DFT results

According to r²SCAN, an O atom (bonded to 4 In; 3.07 Å from the defect) at an O vacancy holding one H (charge +1; as H on metal; the missing O was bonded to 2 In, 1 Ga and 1 Zn; nearest metals Ga at 1.8 Å, Zn at 2.3 Å, In at 2.6 Å, In at 2.9 Å and In at 3.1 Å) in amorphous InGaZnO_x (In/Ga/Zn molar ratio 3/1/1) (remark: such values missed their lab check; a learned potential made the glass) has an electric quadrupole coupling constant C_Q of the O-17 nucleus of 2.48 MHz and an asymmetry parameter η of the electric field gradient tensor of 0.78. According to LAK on r²SCAN geometries, an O atom (bonded to 2 In and 1 Ga; 2.99 Å from the defect) at interstitial H (charge +1; as a hydroxyl; nearest metals Ga at 2.5 Å, Ga at 2.6 Å, Ga at 2.8 Å, Ga at 2.9 Å and In at 3.1 Å) in amorphous In-Ga oxide (In:Ga = 1:2) (remark: such values missed their lab check; a learned potential made the glass; includes a lasting rearrangement of the glass) has an electric quadrupole coupling constant C_Q of the O-17 nucleus of 4.88 MHz. At the r²SCAN level, an O atom (bonded to 1 In, 1 Ga and 1 Zn; 2.93 Å from the defect) at an O vacancy holding one H (charge +1; as H on metal; the missing O was bonded to 2 Ga and 1 Zn; nearest metals Ga at 1.8 Å, Ga at 1.8 Å, Zn at 2.6 Å, Zn at 3.2 Å and Ga at 3.4 Å) in amorphous InGaZnO_x (In/Ga/Zn molar ratio 1/3/6) (remark: such values missed their lab check; a learned potential made the glass) shows an electric quadrupole coupling constant C_Q of the O-17 nucleus of 4.71 MHz and an asymmetry parameter η of the electric field gradient tensor of 0.38. At the HSE06 on r²SCAN geometries level, an O atom (bonded to 1 In and 2 Ga; 3.96 Å from the defect) at an O vacancy holding one H (charge -1; as H on metal; the missing O was bonded to 3 Ga; nearest metals Ga at 1.8 Å, Ga at 1.8 Å, Ga at 2.6 Å, Ga at 3.4 Å and Ga at 3.5 Å) in a-InGaO (In:Ga = 1:5) (remark: such values missed their lab check; a learned potential made the glass; metals trap two of the electrons, and in HSE06 such forms are almost never as stable as charge +1; includes a lasting rearrangement of the glass) shows an electric quadrupole coupling constant C_Q of the O-17 nucleus of 5.53 MHz. According to r²SCAN, an O atom (bonded to 3 In and 1 Zn; 3.86 Å from the defect) at interstitial H (charge +1; as a hydroxyl; nearest metals Zn at 2.5 Å, In at 2.6 Å, In at 2.7 Å, In at 2.9 Å and In at 3.1 Å) in a-InZnO (In:Zn = 5:1) (remark: such values missed their lab check; a learned potential made the glass) has an electric quadrupole coupling constant C_Q of the O-17 nucleus of -3.12 MHz and an asymmetry parameter η of the electric field gradient tensor of 0.81. According to r²SCAN, an O atom (bonded to 3 In; 3.00 Å from the defect) at an O vacancy holding one H (charge +1; as H on metal; the missing O was bonded to 2 In and 1 Ga; nearest metals In at 2.0 Å, Ga at 2.0 Å, In at 2.1 Å, Ga at 3.2 Å and Zn at 3.6 Å) in amorphous InGaZnO_x (In/Ga/Zn molar ratio 2/1/2) (remark: such values missed their lab check; a learned potential made the glass; includes a lasting rearrangement of the glass) has an electric quadrupole coupling constant C_Q of the O-17 nucleus of 3.95 MHz and an asymmetry parameter η of the electric field gradient tensor of 0.27. According to r²SCAN, an O atom (bonded to 3 In and 1 Ga; to 3 In without the defect; 2.63 Å from the defect) at interstitial H (charge -1; as H on metal; nearest metals In at 1.8 Å, In at 2.0 Å, Ga at 2.7 Å, In at 3.5 Å and In at 3.6 Å) in amorphous In-Ga oxide (In:Ga = 2:1) (remark: such values missed their lab check; a learned potential made the glass; usually not the lowest form at this charge; includes a lasting rearrangement of the glass) has an electric quadrupole coupling constant C_Q of the O-17 nucleus of 2.63 MHz and an asymmetry parameter η of the electric field gradient tensor of 0.72. At the LAK on r²SCAN geometries level, an O atom (bonded to 2 In and 1 Zn; 3.33 Å from the defect) at interstitial H (charge -1; as a hydroxyl; nearest metals Zn at 2.5 Å, Zn at 2.6 Å, Zn at 2.7 Å, Zn at 2.8 Å and Zn at 2.9 Å) in a-InZnO (In:Zn = 1:2) (remark: such values missed their lab check; a learned potential made the glass; it may ionize in a larger cell; metals trap two of the electrons, and in HSE06 such forms are almost never as stable as charge +1; includes a lasting rearrangement of the glass) shows an electric quadrupole coupling constant C_Q of the O-17 nucleus of 4.80 MHz. At the r²SCAN with semicore states level, an O atom (bonded to 1 In, 1 Ga and 2 Zn at 1.98 to 2.15 Å) in amorphous InGaZnO_x (In/Ga/Zn molar ratio 2/1/3) (quenched sample no. 3, free of defects) (remark: such values missed their lab check; a learned potential made the glass; the sign means little, as η is near 1) shows an electric quadrupole coupling constant C_Q of the O-17 nucleus of 2.43 MHz. At the r²SCAN with semicore states level, an O atom (bonded to 2 In and 2 Zn at 1.94 to 2.17 Å) in amorphous In-Zn oxide (In:Zn = 2:1) (defect-free, quenched sample 8) (remark: such values missed their lab check; a learned potential made the glass) shows an electric quadrupole coupling constant C_Q of the O-17 nucleus of 2.20 MHz. At the r²SCAN with semicore states level, an O atom (bonded to 2 Ga and 1 Zn at 1.87 to 1.94 Å) in amorphous InGaZnO_x (In/Ga/Zn molar ratio 1/4/1) (quenched sample no. 8, free of defects) (remark: such values missed their lab check; a learned potential made the glass) shows an electric quadrupole coupling constant C_Q of the O-17 nucleus of 5.52 MHz. At the r²SCAN level, an O atom (of a hydroxyl; neighbours In at 2.01 Å (which has 5 O), In at 2.16 Å (6 O), In at 2.49 Å (5 O); H at 1.043 Å; 1.04 Å from the defect) at interstitial H (charge +1; as a hydroxyl; nearest metals In at 2.5 Å, In at 2.6 Å, In at 2.6 Å, In at 2.7 Å and In at 3.2 Å) in amorphous In-Ga-Zn oxide (In:Ga:Zn = 10:1:1) (remark: such values missed their lab check; a learned potential made the glass; the sign means little, as η is near 1) shows an electric quadrupole coupling constant C_Q of the O-17 nucleus of -3.38 MHz and an asymmetry parameter η of the electric field gradient tensor of 0.91. At the LAK on r²SCAN geometries level, an O atom (bonded to 3 Ga and 1 Zn; to 3 Ga without the defect; 2.77 Å from the defect) at an O vacancy with one H 2.9 Å away (charge -1; as H on metal; the missing O was bonded to 3 Ga; the metals nearest to the vacant site are Ga at 1.5 Å, Ga at 1.6 Å, Ga at 2.1 Å, Ga at 3.1 Å and Ga at 3.5 Å) in a-GaZnO (Ga:Zn = 5:1) (remark: such values missed their lab check; a learned potential made the glass; metals trap two of the electrons) shows an electric quadrupole coupling constant C_Q of the O-17 nucleus of 4.33 MHz. At the LAK on r²SCAN geometries level, an O atom (bonded to 2 In and 1 Ga; 3.91 Å from the defect) at interstitial H (charge -1; as a hydroxyl; nearest metals Ga at 2.3 Å, Zn at 2.4 Å, In at 3.0 Å, Ga at 3.1 Å and In at 3.1 Å) in amorphous In-Ga-Zn oxide (In:Ga:Zn = 1:1:2) (remark: such values missed their lab check; a learned potential made the glass; it may ionize in a larger cell; metals trap two of the electrons, and in HSE06 such forms are almost never as stable as charge +1) shows an electric quadrupole coupling constant C_Q of the O-17 nucleus of 5.26 MHz. At the LAK on r²SCAN geometries level, an O atom (bonded to 3 In at 2.08 to 2.17 Å) in amorphous In2O3 (quenched sample no. 7, free of defects) (remark: such values missed their lab check; a learned potential made the glass) shows an electric quadrupole coupling constant C_Q of the O-17 nucleus of 4.93 MHz. At the LAK on r²SCAN geometries level, an O atom (bonded to 5 Zn; 2.73 Å from the defect) at an O vacancy with one H 2.5 Å away (charge -1; as H on metal; the missing O was bonded to 1 In and 3 Zn; the metals nearest to the vacant site are Zn at 1.5 Å, Zn at 1.7 Å, In at 2.1 Å, Zn at 2.1 Å and Zn at 3.1 Å) in a-InZnO (In:Zn = 1:3) (remark: such values missed their lab check; a learned potential made the glass; it may ionize in a larger cell; metals trap two of the electrons, and in HSE06 such forms are almost never as stable as charge +1) shows an electric quadrupole coupling constant C_Q of the O-17 nucleus of 1.67 MHz. According to HSE06 on r²SCAN geometries, an O atom (of a hydroxyl; neighbours Zn at 2.03 Å (which has 4 O), In at 2.23 Å (5 O), In at 2.24 Å (6 O); H at 0.969 Å; 0.97 Å from the defect) at interstitial H (charge +1; as a hydroxyl; nearest metals Zn at 2.3 Å, In at 2.4 Å, In at 2.6 Å, In at 2.7 Å and In at 3.5 Å) in amorphous InGaZnO_x (In/Ga/Zn molar ratio 3/2/1) (remark: such values missed their lab check; a learned potential made the glass) has an electric quadrupole coupling constant C_Q of the O-17 nucleus of -5.36 MHz and an asymmetry parameter η of the electric field gradient tensor of 0.41. According to LAK on r²SCAN geometries, an O atom (bonded to 1 In and 2 Ga at 1.83 to 2.11 Å) in amorphous In-Ga-Zn oxide (In:Ga:Zn = 2:3:1) (defect-free, quenched sample 4) (remark: such values missed their lab check; a learned potential made the glass) has an electric quadrupole coupling constant C_Q of the O-17 nucleus of 6.26 MHz. At the LAK on r²SCAN geometries level, an O atom (bonded to 2 In and 1 Ga at 1.81 to 2.10 Å) in a-InGaZnO4 model prepared by cooling at 3 K/ps (quenched sample no. 6, free of defects) (remark: such values missed their lab check; a learned potential made the glass) shows an electric quadrupole coupling constant C_Q of the O-17 nucleus of 5.55 MHz. According to r²SCAN, an O atom (bonded to 1 In and 2 Ga; 2.84 Å from the defect) at an O vacancy holding two H (charge +2; as one H on metal and a hydroxyl; the missing O was bonded to 4 In; nearest metals In at 2.1 Å, In at 2.3 Å, In at 2.3 Å, In at 2.6 Å and Ga at 3.5 Å) in amorphous InGaZnO_x (In/Ga/Zn molar ratio 3/1/2) (remark: such values missed their lab check; a learned potential made the glass) has an electric quadrupole coupling constant C_Q of the O-17 nucleus of 4.93 MHz and an asymmetry parameter η of the electric field gradient tensor of 0.29. According to HSE06 on r²SCAN geometries, an O atom (bonded to 2 Ga and 1 Zn; 3.95 Å from the defect) at interstitial H (charge -1; as a hydroxyl; nearest metals Zn at 2.4 Å, Ga at 2.5 Å, Ga at 2.6 Å, Zn at 2.7 Å and Ga at 3.0 Å) in a-GaZnO (Ga:Zn = 1:1) (remark: such values missed their lab check; a learned potential made the glass; metals trap two of the electrons; includes a lasting rearrangement of the glass) has an electric quadrupole coupling constant C_Q of the O-17 nucleus of -5.82 MHz. At the r²SCAN level, an O atom (neighbours Ga at 1.77 Å (which has 3 O), Zn at 1.98 Å (4 O), In at 2.10 Å (5 O); 3.03 Å from the defect) at an O vacancy (charge 0; the missing O was bonded to 1 In and 2 Ga; nearest metals Ga at 1.6 Å, In at 1.9 Å, Ga at 2.4 Å, Zn at 2.8 Å and In at 3.6 Å) in amorphous InGaZnO_x (In/Ga/Zn molar ratio 1/2/1) (remark: such values missed their lab check; a learned potential made the glass) shows an electric quadrupole coupling constant C_Q of the O-17 nucleus of 5.91 MHz and an asymmetry parameter η of the electric field gradient tensor of 0.57. According to LAK on r²SCAN geometries, an O atom (bonded to 2 Ga and 1 Zn at 1.83 to 1.93 Å) (the higher in coupling of 2 such) in a-GaZnO (Ga:Zn = 1:2) (quenched sample no. 3, free of defects) (remark: such values missed their lab check; a learned potential made the glass) has an electric quadrupole coupling constant C_Q of the O-17 nucleus of 5.16 MHz. According to r²SCAN, an O atom (bonded to 2 Ga and 2 Zn; to 2 Ga and 1 Zn without the defect; 3.94 Å from the defect) at an O vacancy with one H 2.8 Å away (charge -1; as H on metal; the missing O was bonded to 1 Ga and 2 Zn; the metals nearest to the vacant site are Zn at 1.5 Å, Ga at 1.6 Å, Zn at 1.9 Å, Zn at 3.2 Å and Zn at 3.5 Å) in a-GaZnO (Ga:Zn = 1:5) (remark: such values missed their lab check; a learned potential made the glass; metals trap two of the electrons, and in HSE06 such forms are almost never as stable as charge +1) has an electric quadrupole coupling constant C_Q of the O-17 nucleus of 3.12 MHz and an asymmetry parameter η of the electric field gradient tensor of 0.54. According to r²SCAN, an O atom (bonded to 1 In and 3 Zn; 2.80 Å from the defect) at an O vacancy holding one H (charge +1; as H on metal; the missing O was bonded to 2 In and 1 Zn; nearest metals Zn at 2.0 Å, In at 2.1 Å, In at 2.5 Å, Zn at 2.8 Å and Zn at 3.2 Å) in a-InZnO (In:Zn = 1:5) (remark: such values missed their lab check; a learned potential made the glass) has an electric quadrupole coupling constant C_Q of the O-17 nucleus of 4.18 MHz and an asymmetry parameter η of the electric field gradient tensor of 0.36. At the r²SCAN level, an O atom (bonded to 3 Ga; 3.11 Å from the defect) at interstitial H (charge -1; as a hydroxyl; nearest metals Ga at 2.5 Å, Ga at 2.5 Å, Ga at 2.8 Å, Ga at 2.9 Å and Ga at 3.1 Å) in amorphous Ga2O3 (remark: such values missed their lab check; a learned potential made the glass; metals trap two of the electrons) shows an electric quadrupole coupling constant C_Q of the O-17 nucleus of 5.14 MHz and an asymmetry parameter η of the electric field gradient tensor of 0.14. According to LAK on r²SCAN geometries, an O atom (bonded to 3 Ga; 3.55 Å from the defect) at interstitial H (charge -1; as H on metal; nearest metals Ga at 1.6 Å, Ga at 2.5 Å, Ga at 2.9 Å, Ga at 3.0 Å and Ga at 3.2 Å) in a-GaZnO (Ga:Zn = 2:1) (remark: such values missed their lab check; a learned potential made the glass; usually not the lowest form at this charge) has an electric quadrupole coupling constant C_Q of the O-17 nucleus of 5.70 MHz. According to HSE06 on r²SCAN geometries, an O atom (bonded to 2 In and 1 Ga; 3.53 Å from the defect) at interstitial H (charge -1; as a hydroxyl; nearest metals In at 2.5 Å, In at 2.5 Å, In at 2.6 Å, In at 2.8 Å and Ga at 3.0 Å) in a-InGaO (In:Ga = 1:1) (remark: such values missed their lab check; a learned potential made the glass; metals trap two of the electrons, and in HSE06 such forms are almost never as stable as charge +1; includes a lasting rearrangement of the glass) has an electric quadrupole coupling constant C_Q of the O-17 nucleus of 6.04 MHz. According to r²SCAN, an O atom (bonded to 2 In and 1 Ga; 2.64 Å from the defect) at an O vacancy holding two H (charge +2; as one H on metal and a hydroxyl; the missing O was bonded to 3 In and 1 Ga; nearest metals Ga at 2.0 Å, In at 2.1 Å, In at 2.2 Å, In at 2.4 Å and In at 3.6 Å) in a-InGaO (In:Ga = 3:1) (remark: such values missed their lab check; a learned potential made the glass) has an electric quadrupole coupling constant C_Q of the O-17 nucleus of 5.24 MHz and an asymmetry parameter η of the electric field gradient tensor of 0.83. According to r²SCAN with semicore states, an O atom (bonded to 1 In and 3 Zn at 1.95 to 2.29 Å) in amorphous InGaZnO_x (In/Ga/Zn molar ratio 1/1/4) (quenched sample no. 5, free of defects) (remark: such values missed their lab check; a learned potential made the glass) has an electric quadrupole coupling constant C_Q of the O-17 nucleus of -2.68 MHz.